Crystal  Space group  Case  observed  Theory  Result
Y(CN₂)I  P2₁/m, monoclinic  -  -  r2SCAN+rVV10  theoretical density 4.44 g/cm^3; energy relative to competing phases 75 meV atom⁻¹; cohesive energy 5.69 eV/atom
Sr₂InReO₆  P2₁/c, monoclinic  -  -  DFT-r2SCAN  theoretical density 7.20 g/cm^3; energy relative to competing phases 37 meV atom⁻¹; cohesive energy 5.45 eV/atom
Li₂ScInBr₆  P3̄, trigonal  -  -  r2SCAN+rVV10  theoretical density 3.89 g/cm^3; energy relative to competing phases 33 meV atom⁻¹; cohesive energy 3.49 eV/atom
Hf₂CoGa₈  P4/mmm, tetragonal  -  -  DFT-r2SCAN  theoretical density 9.15 g/cm^3; cohesive energy 4.01 eV/atom; density of states at the Fermi level 0.36 per eV per atom
NaInSn₂Sb₄  I4̄, tetragonal  -  -  DFT-r2SCAN  theoretical density 4.89 g/cm^3
SrFe₄O₇  P312, trigonal  -  -  DFT-r2SCAN  theoretical density 4.59 g/cm^3; energy relative to competing phases 16 meV atom⁻¹; cohesive energy 5.30 eV/atom
Ba₂Mg₃As₂Te₂  P2/m, monoclinic  -  -  r2SCAN+rVV10  theoretical density 4.36 g/cm^3; energy relative to competing phases 101 meV atom⁻¹; cohesive energy 3.60 eV/atom
Sc₂Sn₃I₈Br₄  C2/m, monoclinic  -  -  r2SCAN+rVV10  theoretical density 4.65 g/cm^3; energy relative to competing phases 41 meV atom⁻¹; cohesive energy 3.21 eV/atom
Sc₇Ni₆Sb₇  R3, rhombohedral  -  -  DFT-PBE  theoretical density 6.36 g/cm^3; energy relative to competing phases 14 meV atom⁻¹; cohesive energy 4.70 eV/atom; density of states at the Fermi level 0.06 per eV per atom
ScAl3O6  R3  -  -  DFT-r2SCAN  theoretical density 4.00 g/cm^3; energy relative to competing phases 56 meV atom⁻¹; cohesive energy 6.57 eV/atom
WBe₂C₂  P6₃/mmc, hexagonal  -  -  r2SCAN+rVV10  theoretical density 9.33 g/cm^3; cohesive energy 6.55 eV/atom
orthorhombic BiMnO₃  -  -  BiMnO3 (perovskite): density = 8.43 g/cm³ (from unit-cell volume)  r2SCAN+U  theoretical density 8.50 g/cm^3; energy relative to competing phases 30 meV atom⁻¹
MnVO₃  R3̄, rhombohedral  -  -  DFT-r2SCAN  theoretical density 4.92 g/cm^3; energy relative to competing phases 0 meV atom⁻¹
CH₂NCl₅  P2₁/m, monoclinic  -  -  r2SCAN+D4  theoretical density 1.92 g/cm^3; energy relative to competing phases 125 meV atom⁻¹
CsK₂Cd₃As₃  P6₃/mcm, hexagonal  -  -  r2SCAN+rVV10  theoretical density 4.58 g/cm^3; energy relative to competing phases 53 meV atom⁻¹; cohesive energy 2.26 eV/atom
LiOCN  R3m, rhombohedral  -  -  DFT-r2SCAN  theoretical density 1.89 g/cm^3; energy relative to competing phases 104 meV atom⁻¹; cohesive energy 5.28 eV/atom
LaAu₂Sb  R3̄m, rhombohedral  no spin  -  DFT-r2SCAN  theoretical density 11.14 g/cm^3; cohesive energy 4.14 eV/atom; density of states at the Fermi level 0.356 per eV per atom
RhVO4  I41md  -  -  DFT-r2SCAN  theoretical density 5.96 g/cm^3; energy relative to competing phases -23 meV atom⁻¹; cohesive energy 5.41 eV/atom
ScCu₂Si₂  I4/mmm, tetragonal  -  -  DFT-r2SCAN  theoretical density 5.23 g/cm^3; energy relative to competing phases -35 meV atom⁻¹; cohesive energy 4.76 eV/atom; density of states at the Fermi level 0.20 per eV per atom
RbZnBr₃  Pm3̄m, cubic  -  -  r2SCAN+rVV10  theoretical density 4.59 g/cm^3; energy relative to competing phases 82 meV atom⁻¹; cohesive energy 2.75 eV/atom
K₂Ta₂WO₉  P4mm, tetragonal  -  -  DFT-r2SCAN  theoretical density 6.93 g/cm^3; energy relative to competing phases 54 meV atom⁻¹; cohesive energy 6.38 eV/atom; density of states at the Fermi level 0.02 per eV per atom
BiSbSi₂Se₆  R3, rhombohedral  -  -  optB88-vdW  theoretical density 5.21 g/cm^3
BaZnH₄  F4̄3m, cubic  -  -  DFT-r2SCAN  theoretical density 3.90 g/cm^3; energy relative to competing phases 82 meV atom⁻¹; cohesive energy 2.51 eV/atom
SrEuGa₄H₄  P3̄m1, trigonal  -  -  DFT-r2SCAN  theoretical density 5.71 g/cm^3; energy relative to competing phases 2 meV atom⁻¹; cohesive energy 2.99 eV/atom; density of states at the Fermi level 0.07 per eV per atom
TlNbO₄  P2/c, monoclinic  -  -  DFT-r2SCAN  theoretical density 7.79 g/cm^3; energy relative to competing phases -28 meV atom⁻¹; cohesive energy 5.35 eV/atom
Sb₂S₃  R3̄m, rhombohedral  -  Sb2S3 (Pnma): cohesive energy = 3.12 eV per atom (heats of formation); Sb2S3 (stibnite, Pnma): density = 4.56 g/cm³  r2SCAN+rVV10  theoretical density 4.63 g/cm^3; energy relative to competing phases 76 meV atom⁻¹; cohesive energy 3.21 eV/atom
γ-ZrH  -  -  -  DFT-PBE  theoretical density 5.84 g/cm^3; energy relative to competing phases -1 meV atom⁻¹; cohesive energy 4.66 eV/atom; density of states at the Fermi level 0.52 per eV per atom
PH₄Cl  P6₃mc, hexagonal  -  -  r2SCAN+D4  theoretical density 1.30 g/cm^3
GaGe2As  Pmm2  -  -  DFT-r2SCAN  theoretical density 5.27 g/cm^3; energy relative to competing phases 16 meV atom⁻¹; cohesive energy 3.58 eV/atom
PaPS  P4/nmm, tetragonal  -  -  r2SCAN+rVV10  theoretical density 8.43 g/cm^3; energy relative to competing phases 27 meV atom⁻¹; cohesive energy 6.02 eV/atom; density of states at the Fermi level 1.05 per eV per atom
K₂CuP  Cmcm, orthorhombic  -  -  DFT-r2SCAN  theoretical density 2.76 g/cm^3; energy relative to competing phases -28 meV atom⁻¹; cohesive energy 2.68 eV/atom
Li₃CrTcO₅  P1, triclinic  -  -  r2SCAN+rVV10  theoretical density 4.85 g/cm^3; energy relative to competing phases 43 meV atom⁻¹; cohesive energy 5.12 eV/atom